{"compound": "tetragonal bismuth(III) oxychloride", "space_group": "P4/nmm, No. 129", "system": "2D sheet, 3 layers", "method": "HSE06@PBE", "IP [eV]": 8.22}
{"compound": "TaNSe", "space_group": "P21/c", "system": "(001) surface, 11.2 Å film", "method": "GGA-PBEsol", "IP [eV]": 5.61}